First-principles data

With r²SCAN+rVV10, we obtain for a C atom (in C4H12NSi; bonded to 3 H and Si; C-Si 1.84 Å) of the adsorbed product of the step SiMe2(NMe2)2 → SiMe2(NMe2)* + NMe2* on bare α-Al2O3(0001) (coverage 0.73 per nm²) (remark: the product may have lower forms) an interatomic distance between bonded C and H atoms of 1.09 Å and a z − z(top heavy atom of the adsorbate-free surface) of 2.6 Å.
Calculations on MoF6 adsorbed on H-precovered Mo(110) with 10.7 H atoms per nm² (lateral cell area: 1.12 nm²) with optB88-vdW//rev-vdW-DF2 (remark: the same calculation in rev-vdW-DF2 missed its lab check on clean surfaces; a bond is so stretched that an adsorbate may be little more than its pieces; an adsorbed state may be short-lived; a ligand has nearly left the adsorbed molecule) yield an adsorption energy E_ads (negative = bound) of -2.34 eV.
Calculations on orthorhombic Pca2_1 Hf0.5Zr0.5O2 with Al and Ga on 6.25% and 6.25% of the cation sites and compensating V_O on 3.12% of the O sites (fully relaxed, single Hf14Zr14Al2Ga2O62 SQS) with LDA (remark: not checked against measurements; the polar phase is strongly distorted) yield an a-axis length of 5.188 Å, a lattice parameter b of 4.968 Å and a lattice constant c of 5.005 Å.
With HSE06//r²SCAN+rVV10, we obtain for the removal of one surface atom as GaF3(g) on rearranged form of fluorinated β-Ga2O3(010), with terminal F and bridging F, after replacing 2.2 O per nm² by 2 F each (A = 1.37 nm² per surface cell) (remark: not checked against measurements; a rebuilt layer, which a real surface needn't reach; an upper bound) a lowest removal energy found among the sites, with any ligands supplied by the surface of 2.81 eV.
Calculations on the reaction CH3C(O)CHC(C)O* → CH3C(O)CHCC* + O* on Si-terminated CoSi2(111) with optB88-vdW//rev-vdW-DF2 (remark: the same calculation in rev-vdW-DF2 missed its lab check; the surface itself rearranges) yield an E_a from the adsorbed reactant of 0.80 eV.
Calculations on Sb at a substitutional site adjacent to a Si vacancy in Si (charge 0, spin 1/2, about Cs symmetry, nucleus: Si with 4 Si at 2.34 to 2.38 Å, 5.92 Å from the atom with the most spin, mean of 2 alike) with PBEsol on HSE06 geometries (remark: the ground state is unsure; the isotropic part lacks core polarization) yield an isotropic HFCC of ²⁹Si of -9.94 MHz and a ²⁹Si dipolar hyperfine coupling T (A∥ = a_iso + 2T) of -2.91 MHz.
With LC-ωPBE-D3(BJ)/SMD//B3LYP-D4 with no outer waters, we obtain for the aqueous conversion of [Ni(C7H5N2)(H2O)5]⁺ (octahedral, triplet, ligand bound by 1 ring N) to [Ni(C7H6N2)(OH)(H2O)3]⁺ (square pyramidal, triplet, ligand bound by 1 ring N, protonated at ring N) (balanced by liquid water; ligand, in any protonation state: benzimidazole) (remark: not checked against measurements) a ΔG° at 25 °C of 3.7 kJ/mol.
Calculations on chlorotrimethylsilane adsorbed on amorphous SiO2 film surface with an areal OH density of 4.1/nm² (slab cell with a surface area of 1.45 nm²) with r²SCAN+rVV10 (remark: one patch of a glass that a learned potential made; the slab has a lower form) yield a closest approach of the molecule's Cl to any surface H atom of 2.21 Å, a maximum fractional increase in the molecule's Si-Cl bond length upon adsorption of 3 % and a Bader charge of the adsorbate of 0.06 e.